[r²SCAN+rVV10 with HSE06 band edges] InCuGeSe4 (space group I-4, tetragonal): p type limit above valence band = 0.22 eV, n type limit below conduction band = 0.70 eV
[r²SCAN with HSE06 band edges] Ga5As3S3 (space group Pmm2, orthorhombic), magnesium on the gallium site, at (x, y, z) = (0, 0.35, 0.03), Wyckoff 2g (remark: further charges may be stable): emission width at 300 K (electron capture at charge 0) = 0.43 eV
[r2SCAN] YSi3 (space group I4/mmm, tetragonal), Si_Y–Y_Si double antisite, charge: 0 (remark: ends as another defect, in which an exchanged atom lies far from the site that it was given): energy to exchange two nearby atoms = 2.47 eV
[r2SCAN] Ca2LaSbO6 (space group P21/c), (001) surface, ending in O over O and LaSb, from the bulk band edges: ionization energy = 5.50 eV
[r2SCAN] PdHfSb (0 0 1) (space group Pnma, orthorhombic), terminated by Pd over Sb: tensile surface stress averaged over directions = 1.5 N/m
[r2SCAN] Cd2OSe (1 1 0) (space group I-42d, tetragonal), terminated by Cd over OSe: outer atoms move out from slab middle (Cd) = -0.48 Å
[r2SCAN] NaPr2IrO6 (space group P21/c), (010) surface, ending in O over O: surface energy = 1.34 J/m²
[r²SCAN with HSE06 band edges] La2ZnPtO6 (space group P21/c), Al on Zn's site: transition level above valence band (+1/0) = 2.47 eV, transition level below conduction band (+1/0) = 0.88 eV
[r2SCAN] Al2Sr3N4 (0 0 1) (space group Pnna, orthorhombic), terminated by 2 Sr over Sr: outer atoms move out from slab middle (Sr) = -0.07 Å
[r²SCAN with HSE06 band edges] Bi2MgO4 (space group C2/m): p type limit above valence band = 1.11 eV, n type limit below conduction band = 0.54 eV
[r²SCAN with HSE06 band edges] Cu2CdSiSe3S (space group Cm), P on Si's site, in the growth that favours it most: formation energy with Fermi level at valence band top (charge +1) = 1.05 eV, formation energy with Fermi level at valence band top (charge 0) = 2.29 eV, formation energy with Fermi level at valence band top (charge -1) = 3.79 eV
[HSE06] SmBO3 (samarium borate) (space group P-1, triclinic), (0 1 0) slab, terminated by O over O and Sm, from the bulk band edges (remark: 4f levels left out): electron affinity = -0.02 eV
[r2SCAN] 2H-MoS2 (space group P63/mmc), P on S's site next to W on Mo's site: binding energy (positive if they attract) (P_S(-1) + W_Mo(0) → P_S–W_Mo(-1)) = -0.03 eV
[r²SCAN+rVV10] Mo0.85Mn0.15Te2 (space group P6_3/mmc, hexagonal), random substitutional alloy: mean nearest neighbour distances (Mo–Te) = 2.73 Å, mean nearest neighbour distances (Mn–Te) = 2.68 Å
[r²SCAN+U] NiSb2O4 (space group P42/mbc), (100) surface, ending in SbO2 (out of Sb2O2) over Sb (out of Sb2O2) and O: outer atoms move out from slab middle (O) = 0.29 Å, outer atoms move out from slab middle (Sb) = 0.13 Å
[r2SCAN] Ba2V2Te2O11 (space group P21/m), (100) surface, ending in O (out of VO) over O, V (out of VO) and O, from the bulk band edges: electron affinity = 4.67 eV